bare m-ZrO2(-111) surface, ordered monolayer of the alcohol C4H10O (R-OH → RO* + H*, R = butyl, H* on a surface anion), grafting density 2.25 molecules/nm², 1 per simulation cell by rev-vdW-DF2 (remark: this kind of calculation missed its lab check; such changes were mostly too negative) -> change in work function on coating (the step in the vacuum level, with no band bending) -0.81 eV
bare (10-10) surface of AlN, ordered monolayer of the thiol C7H8S (R-SH → RS* + H*, R = benzyl, H* on a surface anion), grafting density 4.32 molecules/nm², 2 per simulation cell by BEEF-vdW on rev-vdW-DF2 geometries (remark: this kind of calculation missed its lab check; such changes were mostly too negative) -> change in work function on coating (the step in the vacuum level, with no band bending) -0.20 eV
bare (111)-oriented gold surface, ordered monolayer of the amine C6H7N (R-NH2 → RNH2*, R = phenyl), grafting density 4.58 molecules/nm², 2 per simulation cell by BEEF-vdW on rev-vdW-DF2 geometries (remark: this kind of calculation missed its lab check; such changes were mostly too negative; without the herringbone reconstruction; no molecule is bonded to the surface) -> change in work function on coating -0.54 eV
hydroxylated α-Al2O3(0001) surface with 15.3 bridging OH groups per nm², ordered monolayer of the silanetriol C11H27NO3Si (O-H* + R-Si(OH)3 → O-Si(OH)2R* + H2O, R = 11-aminoundecyl), grafting density 3.41 molecules/nm², 2 per simulation cell by r²SCAN+rVV10 on rev-vdW-DF2 geometries (remark: this kind of calculation missed its lab check; such changes were mostly too negative; the silanes aren't cross-linked) -> change in work function on coating (the step in the vacuum level, with no band bending) 1.05 eV
bare tetragonal SrTiO3(001), TiO2-ended, ordered monolayer of the carboxylic acid C19H38O2 (R-COOH → RCOO* + H*, R = octadecyl, H* on a surface anion), 3.3 molecules per nm², 1 per cell by optB88-vdW on rev-vdW-DF2 geometries (remark: this kind of calculation missed its lab check; such changes were mostly too negative) -> change in work function on coating (the step in the vacuum level, with no band bending) -0.94 eV
bare (111)-oriented iridium surface, ordered monolayer of the alcohol C4H10O (R-OH → RO* + ½ H2, R = butyl), grafting density 5.24 molecules/nm², 1 per simulation cell by BEEF-vdW on rev-vdW-DF2 geometries (remark: this kind of calculation missed its lab check; such changes were mostly too negative) -> change in work function on coating -1.11 eV
bare WC(0001), ending in W, ordered monolayer of the amine C18H39N (R-NH2 → RNH2*, R = octadecyl), grafting density 5.47 molecules/nm², 2 per simulation cell by r²SCAN+rVV10 on rev-vdW-DF2 geometries (remark: this kind of calculation missed its lab check; such changes were mostly too negative) -> change in work function on coating -3.22 eV
bare (111)-oriented palladium surface, ordered monolayer of the phosphonic acid C10H6F17O3P (R-PO(OH)2 → RPO3H* + ½ H2, R = 1H,1H,2H,2H-perfluorodecyl), grafting density 3.81 molecules/nm², 1 per simulation cell by r²SCAN+rVV10 on rev-vdW-DF2 geometries (remark: this kind of calculation missed its lab check; r2SCAN+rVV10's magnetism here may be an artefact; such changes were mostly too negative) -> change in work function on coating 0.85 eV
clean rutile SnO2 (110) surface, ordered monolayer of the phosphonic acid C10H6F17O3P (R-PO(OH)2 → RPO3H* + H*, R = 1H,1H,2H,2H-perfluorodecyl, H* on a surface anion), grafting density 1.86 molecules/nm², 2 per simulation cell by BEEF-vdW on rev-vdW-DF2 geometries (remark: this kind of calculation missed its lab check; sensitive to the slab's thickness; such changes were mostly too negative; protons moved, so the layer isn't quite the equation's product) -> change in work function on coating (the step in the vacuum level, with no band bending) 0.04 eV
bare (111)-oriented aluminum surface, ordered monolayer of the thiol C6H5F9S (R-SH → RS* + ½ H2, R = 1H,1H,2H,2H-perfluorohexyl), grafting density 3.63 molecules/nm², 1 per simulation cell by optB88-vdW on rev-vdW-DF2 geometries (remark: this kind of calculation missed its lab check; such changes were mostly too negative; noisy by about 0.05 eV; a thicker slab binds a little more weakly) -> change in work function on coating 0.87 eV
bare MgO(100), ordered monolayer of the alcohol C8H18O (R-OH → RO* + H*, R = octyl, H* on a surface anion), 3.79 molecules per nm², 1 per cell by optB88-vdW on rev-vdW-DF2 geometries (remark: this kind of calculation missed its lab check; such changes were mostly too negative; protons moved, so the layer isn't quite the equation's product) -> change in work function on coating (the step in the vacuum level, with no band bending) -0.50 eV
bare (111)-oriented rhodium surface, ordered monolayer of the amine C4H11N (R-NH2 → RNH2*, R = butyl), grafting density 4.6 molecules/nm², 2 per simulation cell by r²SCAN+rVV10 on rev-vdW-DF2 geometries (remark: this kind of calculation missed its lab check; such changes were mostly too negative) -> change in work function on coating -3.16 eV
bare Ag(111), ordered monolayer of the amine C10H6F17N (R-NH2 → RNH2*, R = 1H,1H,2H,2H-perfluorodecyl), 2.78 molecules per nm², 1 per cell by r²SCAN+rVV10 on rev-vdW-DF2 geometries (remark: this kind of calculation missed its lab check; such changes were mostly too negative) -> change in work function on coating -0.94 eV
uncoated hexagonal La2O3 (0001), ordered monolayer of the sulfonic acid C18H38O3S (R-SO3H → RSO3* + H*, R = octadecyl, H* on a surface anion), grafting density 3.74 molecules/nm², 2 per simulation cell by optB88-vdW on rev-vdW-DF2 geometries (remark: this kind of calculation missed its lab check; such changes were mostly too negative; includes a rearrangement of the surface) -> change in work function on coating (the step in the vacuum level, with no band bending) -0.26 eV
bare (111)-oriented nickel surface, ordered monolayer of the alkyne C12H5F17 (R-C≡CH → RCC* + ½ H2, R = 1H,1H,2H,2H-perfluorodecyl), grafting density 3.21 molecules/nm², 1 per simulation cell by rev-vdW-DF2 (remark: this kind of calculation missed its lab check; such changes were mostly too negative) -> change in work function on coating -0.10 eV
bare (0001)-oriented cobalt surface, ordered monolayer of the carboxylic acid C7H5F9O2 (R-COOH → RCOO* + ½ H2, R = 1H,1H,2H,2H-perfluorohexyl), grafting density 3.81 molecules/nm², 2 per simulation cell by optB88-vdW on rev-vdW-DF2 geometries (remark: this kind of calculation missed its lab check; such changes were mostly too negative; noisy by about 0.05 eV) -> change in work function on coating 0.64 eV
bare (100)-oriented copper surface, ordered monolayer of the thiol C7H8S (R-SH → RS* + ½ H2, R = benzyl), grafting density 3.94 molecules/nm², 2 per simulation cell by optB88-vdW on rev-vdW-DF2 geometries (remark: this kind of calculation missed its lab check; without the metal adatoms that real thiolates bind; such changes were mostly too negative; noisy by about 0.05 eV) -> change in work function on coating -1.35 eV
bare (110) surface of RuO2, ordered monolayer of the alcohol C8H18O (R-OH → RO* + H*, R = octyl, H* on a surface anion), grafting density 3.4 molecules/nm², 2 per simulation cell by rev-vdW-DF2 (remark: this kind of calculation missed its lab check; r2SCAN+rVV10's magnetism here may be an artefact; such changes were mostly too negative; without spin, though the layer may be magnetic) -> change in work function on coating -0.66 eV
bare (110) surface of NiAl, ordered monolayer of the phosphonic acid C11H25O4P (R-PO(OH)2 → RPO3H* + ½ H2, R = 11-hydroxyundecyl), grafting density 3.46 molecules/nm², 2 per simulation cell by BEEF-vdW on rev-vdW-DF2 geometries (remark: this kind of calculation missed its lab check; such changes were mostly too negative) -> change in work function on coating -1.15 eV
bare (110) surface of RuAl, ordered monolayer of the alkyne C10H18 (R-C≡CH → RCC* + ½ H2, R = octyl), grafting density 5.32 molecules/nm², 2 per simulation cell by optB88-vdW on rev-vdW-DF2 geometries (remark: this kind of calculation missed its lab check; r2SCAN+rVV10's magnetism here may be an artefact; such changes were mostly too negative; noisy by about 0.05 eV) -> change in work function on coating -1.26 eV
clean rutile TiO2 (110) surface, ordered monolayer of the thiol C7H8S (R-SH → RS* + H*, R = benzyl, H* on a surface anion), grafting density 3.49 molecules/nm², 2 per simulation cell by rev-vdW-DF2 (remark: this kind of calculation missed its lab check; sensitive to the slab's thickness; such changes were mostly too negative; protons moved, so the layer isn't quite the equation's product) -> change in work function on coating (the step in the vacuum level, with no band bending) -1.22 eV
α-quartz SiO2(10-10) with 7.6 vicinal silanols per nm², ordered monolayer of the aminosilane C8H21NSi (O-H* + R-SiMe2(NMe2) → O-SiMe2R* + HNMe2, R = butyl), grafting density 2.55 molecules/nm², 2 per simulation cell by BEEF-vdW on rev-vdW-DF2 geometries (remark: this kind of calculation missed its lab check; such changes were mostly too negative) -> change in work function on coating (the step in the vacuum level, with no band bending) -1.09 eV
bare (110)-oriented tantalum surface, ordered monolayer of the carboxylic acid C12H24O2 (R-COOH → RCOO* + ½ H2, R = undecyl), grafting density 3.72 molecules/nm², 2 per simulation cell by r²SCAN+rVV10 on rev-vdW-DF2 geometries (remark: this kind of calculation missed its lab check; such changes were mostly too negative; a carboxylate has bent over, and binds through its carbon too) -> change in work function on coating -1.45 eV
bare (10-10)-oriented ruthenium surface, ordered monolayer of the amine C4H11N (R-NH2 → RNH2*, R = butyl), grafting density 3.49 molecules/nm², 2 per simulation cell by rev-vdW-DF2 (remark: this kind of calculation missed its lab check; such changes were mostly too negative) -> change in work function on coating -2.62 eV